DFT results

At the optB88-vdW on rev-vdW-DF2 geometries level, an ordered monolayer of the thiol C8H18S (R-SH → RS* + H*, R = octyl, H* on a surface anion) on clean alpha-Al<sub>2</sub>O<sub>3</sub> (0001) (Γ = 3.41 molecules nm⁻², 2/cell) (remark: this kind of calculation missed its lab check; such changes were mostly too negative) shows a change in work function on coating (the step in the vacuum level, with no band bending) of 1.00 eV.

According to ωB97M-V//ωB97X-D3(BJ), the gas-phase dissociation EtNH2⁺ → NHEt + H⁺ (parent molecule: ethylamine) (remark: not checked against measurements) has a dissociation energy at 0 K of 8.91 eV.

According to optB86b-vdW, a 4-layer stack of InSe in AbbA BccB AbbA BccB stacking (stacking written from the bottom layer up, anion sites capitalized) (remark: not checked against measurements) has a calculated band gap of 0.7 eV.

At the r2SCAN+rVV10 level, imidazole adsorbed on Ru(0001), with a quarter layer of O in hcp hollows (2×2) (undissociated, 0.99 molecules/nm²) (remark: not checked against measurements) shows an adsorption energy (negative if bound) of -1.76 eV.

At the HISS level, vacant O site in amorphous In–Ga–Zn oxide (In:Ga:Zn = 4:2:3) (number of atoms: 168, sample index: 5) (remark: a learned potential made the glass; not checked against measurements) shows a transition level below conduction band (+2/0, between each charge's most stable site) of -0.01 eV.

According to ωB97M-V//ωB97X-D3(BJ), the reaction Ir(SiH<sub>3</sub>)(CO)<sub>4</sub>(g) + e⁻ → Ir(CO)<sub>4</sub>(g) + SiH<sub>3</sub>⁻(g) (remark: not checked against measurements) has a thermochemical threshold energy at 0 K of 1.58 eV.

According to HSE06 on r2SCAN geometries, an O atom (neighbours Ga at 1.86 Å (which has 4 O), In at 2.07 Å (4 O), In at 2.23 Å (6 O); 2.83 Å from the defect) at an O vacancy (charge +1; the missing O was bonded to 1 In, 1 Ga and 2 Zn; nearest metals Ga at 1.8 Å, Zn at 2.0 Å, In at 2.3 Å, Zn at 2.6 Å and Ga at 3.5 Å) in InGaZnO<sub>4</sub> (amorphous, low density, 5.53 g/cm³) (remark: a learned potential made the glass; this form is never the stable one in HSE06) has a net s spin on the atom (in its PAW sphere) of 0.008 electrons and a net p spin on the atom (in its PAW sphere) of 0.057 electrons.

At the HSE level, N incorporated on the O sublattice adjacent to an O-site vacancy in zinc oxide ZnO (charge 0, spin 1/2, about Cs symmetry, nucleus: N with 4 Zn at 1.87 to 1.96 Å, part of the defect, 4.55 Å from the atom with the most spin) (remark: this charge is never the stable one) shows a principal ¹⁴N hyperfine value (smallest in size) of 6.29 MHz, a principal ¹⁴N hyperfine value (middle in size) of 6.30 MHz, a principal ¹⁴N hyperfine value (largest in size) of 17.0 MHz and a core-polarization part of the isotropic ¹⁴N hyperfine coupling of -3.65 MHz.